{"compound": "β-Si3N4", "space_group": "P63/m", "system": "Mg on Si's site next to P on Si's site, charge 0, C1 symmetry, atom: the defect's P, with 4 N as neighbours", "method": "r²SCAN", "on-site force constant (stiffest axis, with all other atoms held) [eV/Å²]": 61.9, "on-site force constant (middle axis, with all other atoms held) [eV/Å²]": 42.8, "on-site force constant (softest axis, with all other atoms held) [eV/Å²]": 36.1}
{"compound": "c-In2O3", "system": "C–Zn complex (C(O)–Zn(In)), charge +3, C1 symmetry, atom: the defect's C, with 2 O and 1 Zn as neighbours", "method": "r²SCAN", "on-site force constant (stiffest axis, with all other atoms held) [eV/Å²]": 55.5, "on-site force constant (middle axis, with all other atoms held) [eV/Å²]": 49.6, "on-site force constant (softest axis, with all other atoms held) [eV/Å²]": 5.60}
{"compound": "wurtzite AlN", "space_group": "P63mc", "system": "Si on Al's site, charge +1, C3v symmetry, atom: the defect's Si, with 4 N as neighbours", "method": "r²SCAN", "on-site force constant (stiffest axis, with all other atoms held) [eV/Å²]": 31.6, "on-site force constant (middle axis, with all other atoms held) [eV/Å²]": 31.6, "on-site force constant (softest axis, with all other atoms held) [eV/Å²]": 29.8}
{"compound": "alpha-quartz SiO2", "space_group": "#154", "system": "H–O complex (H(i)–O(i)), charge 0, C1 symmetry, atom: the defect's O, with 1 H, 1 Si and 2 O as neighbours", "method": "r²SCAN", "on-site force constant (stiffest axis, with all other atoms held) [eV/Å²]": 50.7, "on-site force constant (middle axis, with all other atoms held) [eV/Å²]": 9.47, "on-site force constant (softest axis, with all other atoms held) [eV/Å²]": 7.71}
{"compound": "4H-SiC", "space_group": "P63mc", "system": "O on C's site next to interstitial O, 4H polytype, charge +2, Cs symmetry, atom: the defect's O nearest to C, with 1 C and 1 Si as neighbours", "method": "r²SCAN", "on-site force constant (stiffest axis, with all other atoms held) [eV/Å²]": 58.9, "on-site force constant (middle axis, with all other atoms held) [eV/Å²]": 17.1, "on-site force constant (softest axis, with all other atoms held) [eV/Å²]": 4.83}
{"compound": "molybdenite (MoS2)", "space_group": "#194", "system": "interstitial H atom, 2H polytype, at the measured lattice, charge 0, Cs symmetry, atom: the defect's H, with 1 S as neighbours", "method": "r²SCAN", "on-site force constant (stiffest axis, with all other atoms held) [eV/Å²]": 15.8, "on-site force constant (middle axis, with all other atoms held) [eV/Å²]": 1.40, "on-site force constant (softest axis, with all other atoms held) [eV/Å²]": 1.01, "harmonic zero-point energy with H less that with D [meV]": 57}
{"compound": "α-Al2O3", "system": "Hf–H complex (Hf(Al)–H(i)), charge 0, C3 symmetry, atom: the defect's H, with 1 Hf, 1 Al and 3 O as neighbours", "method": "r²SCAN", "on-site force constant (stiffest axis, with all other atoms held) [eV/Å²]": 20.2, "on-site force constant (middle axis, with all other atoms held) [eV/Å²]": 5.40, "on-site force constant (softest axis, with all other atoms held) [eV/Å²]": 5.38, "harmonic zero-point energy with H less that with D [meV]": 85}
{"compound": "anatase TiO2", "system": "F–H complex (F(O)–H(i)), charge +2, C1 but nearly Cs symmetry, atom: the defect's H, with 1 O as neighbours", "method": "r²SCAN", "remark": "the defect's name may not fit its relaxed structure", "on-site force constant (stiffest axis, with all other atoms held) [eV/Å²]": 44.7, "on-site force constant (middle axis, with all other atoms held) [eV/Å²]": 3.01, "on-site force constant (softest axis, with all other atoms held) [eV/Å²]": 2.02, "harmonic zero-point energy with H less that with D [meV]": 90}